{"compound": "a-Si2N2O", "system": "reaction Si-N + HF → Si-F + H-N of one molecule with one Si-N bond, at one 1.75 Å bond picked as typical, with the attacked Si bonded to 1 O and 3 N, and the leaving N to 3 Si at angles of 87° and 134° to the bond, with the molecule beside it, before it reacts", "method": "r²SCAN+rVV10", "remark": "a learned potential made the glass", "Bader effective charge of the Si being attacked [e]": 3.13, "QTAIM charge of the leaving N atom [e]": -2.26, "net atomic charge of the molecule's F from Bader analysis [e]": -0.80, "AIM charge on the hydrogen atom being transferred [e]": 0.75}
{"compound": "hydrogenated amorphous silicon carbonitride (SiCN:H) with 39% H (modelled as Si36N22C28H54)", "system": "reaction Si-H + H2S → Si-SH + H2 of one molecule with one Si-H bond, at one 1.5 Å bond picked for a low product, with the attacked Si bonded to 1 H, 1 N and 2 C, and the leaving H to 1 Si, before the molecule comes", "method": "r²SCAN+rVV10", "remark": "the glass is a bond-switching model", "Bader effective charge of the Si being attacked [e]": 2.83, "QTAIM charge of the leaving H atom [e]": -0.68}
{"compound": "p-OSG (SiCOH) with 2 CH3 per 3 Si (cell composition Si27C18O45H54)", "system": "reaction Si-O + H2O → Si-OH + H-O of one molecule with one Si-O bond, at one 1.62 Å bond picked as typical, with the attacked Si bonded to 3 O and 1 C, and the leaving O to 2 Si at an angle of 141° to the bond, in the product", "method": "r²SCAN+rVV10", "remark": "the glass is a bond-switching model", "Bader effective charge of the Si being attacked [e]": 3.14, "QTAIM charge of the leaving O atom [e]": -1.47, "net atomic charge of the molecule's O from Bader analysis [e]": -1.44, "AIM charge on the hydrogen atom being transferred [e]": 0.65}
{"compound": "hydrogenated amorphous silicon nitride (SiN:H) with 20% H (modelled as Si44N62H26)", "system": "reaction Si-N + NH3 → Si-NH2 + H-N of one molecule with one Si-N bond, at one 1.75 Å bond picked as typical, with the attacked Si bonded to 4 N, and the leaving N to 3 Si at angles of 116° and 125° to the bond, before the molecule comes", "method": "r²SCAN+rVV10", "remark": "the glass is a bond-switching model", "Bader effective charge of the Si being attacked [e]": 3.13, "QTAIM charge of the leaving N atom [e]": -2.33}
{"compound": "a-SiO2", "system": "reaction Si-O + H2S → Si-SH + H-O of one molecule with one Si-O bond, at one 1.64 Å bond picked for a low product, with the attacked Si bonded to 4 O, and the leaving O to 2 Si at an angle of 128° to the bond, before the molecule comes", "method": "r²SCAN+rVV10", "remark": "a learned potential made the glass", "Bader effective charge of the Si being attacked [e]": 3.25, "QTAIM charge of the leaving O atom [e]": -1.62}
{"compound": "SiO2 glass with six Si atoms per OH group (represented by Si36O75H6)", "system": "reaction Si-O + HCl → Si-Cl + H-O of one molecule with one Si-O bond, at one 1.64 Å bond picked as typical, with the attacked Si bonded to 4 O, and the leaving O to 2 Si at an angle of 132° to the bond, at the transition state", "method": "r²SCAN+rVV10", "remark": "the glass is a bond-switching model; the highest of 2 saddles", "Bader effective charge of the Si being attacked [e]": 3.24, "QTAIM charge of the leaving O atom [e]": -1.57, "net atomic charge of the molecule's Cl from Bader analysis [e]": -0.65, "AIM charge on the hydrogen atom being transferred [e]": 0.60}
{"compound": "non-crystalline SiC hydrogenated to 42 at.% H (cell formula Si40C44H60)", "system": "reaction Si-CH3 + HF → Si-F + CH4 of one molecule with one Si-CH3 bond, at one 1.86 Å bond picked as typical, with the attacked Si bonded to 4 C, and the leaving C to 3 H and 1 Si at angles of 107°, 113° and 114° to the bond, in the product", "method": "r²SCAN+rVV10", "remark": "the glass is a bond-switching model", "Bader effective charge of the Si being attacked [e]": 2.90, "net atomic charge of the molecule's F from Bader analysis [e]": -0.87}
{"compound": "methyl-terminated OSG (SiCOH) with Me/Si ≈ 0.33 (Si30C10O55H30 cell)", "system": "reaction Si-O + H2 → Si-H + H-O of one molecule with one Si-O bond, at one 1.62 Å bond picked for a low transition state, with the attacked Si bonded to 4 O, and the leaving O to 2 Si at an angle of 122° to the bond, before the molecule comes", "method": "r²SCAN+rVV10", "remark": "the glass is a bond-switching model", "Bader effective charge of the Si being attacked [e]": 3.26, "QTAIM charge of the leaving O atom [e]": -1.63}